formula	space group	functional	total magnetic moment per atom [μ_B/atom]
MgZn2Al2Ge2	P-3m1	PBEsol	0.0